At the LDA on r²SCAN+rVV10 geometries level, the 6-cation-layer brookite TiO2(100) slab in vacuum (HF adsorbed on both surfaces at 3 per 28 Å² each, indexed to lattice parameters 9.2, 5.4 and 5.1 Å) (remark: not checked against measurements; these methods wrongly put other TiO2 phases below rutile) shows a 0 K formation energy E_f relative to bulk rutile (P42/mnm) and HF(g) of -436.3 meV per cation and a bulk transformation energy from rutile (P42/mnm) to the polymorph from which the slab was cut of -31.7 meV per cation.